{"compound": "GaSe (gallium selenide)", "system": "freestanding sheet, biaxially strained in plane by +1.6%", "method": "PET-MAD-S 1.6 (machine-learned potential)", "remark": "without LO-TO splitting", "highest optical phonon frequency at Γ [1/cm]": 293}
{"compound": "FeSi-type RuSi", "space_group": "P213", "system": "-0.75% biaxial strain in the (001) plane", "method": "r²SCAN", "remark": "without LO-TO splitting", "highest optical phonon frequency at Γ [1/cm]": 451}